DFT results

compound	space group	system	method	remark	result
CoNiIr	P3m1	-	DFT (PBEsol)	-	magnetic moment 0.82 μB per atom
Ta$_3$Ni	Pm$\bar{3}$n	at the lattice parameters of Ta$_3$Ru	PET-OMat-S (machine-learned potential)	-	longitudinal speed of sound in a polycrystal 4.125 km/s; transverse speed of sound in a polycrystal 2.148 km/s; elastic Debye temperature 277.1 K
Cd$_3$In	Pm$\bar{3}$m	+2.4% biaxial (001) strain at constant perpendicular cell length	r2SCAN meta-GGA	without LO-TO splitting	highest zone-center phonon 106 cm⁻¹
CuPo	F-43m	-	PET-MAD-S 1.6 (machine-learned potential)	-	volume 27.4 Å³ per atom
Cr$_3$S$_4$	R$\bar{3}$	-	SevenNet-0 (machine-learned potential)	-	shear modulus (Hill average) 25.82 GPa; Young's modulus (Hill average) 63.47 GPa; elastic constant C11 77.76 GPa; elastic constant C12 20.49 GPa; elastic constant C13 23.77 GPa; elastic constant C33 61.33 GPa
C$_{10}$H$_{12}$N$_2$O$_8$S$_2$	P$\bar{1}$	+2% (001) biaxial strain	r2SCANh	-	theoretical smallest direct gap 4.753 eV
HfAu$_4$	I4/mmm	-	rMS-RPBEl	doubtful: it includes the strain energy of another functional's geometry	formation energy -0.41 eV per atom
Cs2AlGaS4	C2	-	DFT (PBEsol)	-	theoretical band gap 3.12 eV
C15H10O2	P-1	at 3 GPa	HSE06+D3	-	theoretical band gap 2.27 eV
La3FeAl2O9	Cmmm	-	DFT (PBEsol)	doubtful	volume 10.8 Å³ per atom
C6H22Br4N2Sn	P-1	-	mBEEF	doubtful: it includes the strain energy of another functional's geometry	formation energy -0.34 eV per atom
Fe$_2$PtAl$_3$	P4/mmm	uniaxial [100] strain of +2%, laterally clamped	SOGGA	-	density of states within about 0.2 eV of the Fermi level 0.726 states/eV per atom; spin polarisation near the Fermi level -47.74 %; largest spin moment on one atom 0.321 μB; energy relative to the unstrained cell 3.619 meV/atom; uniaxial stress, positive in tension 4.757 GPa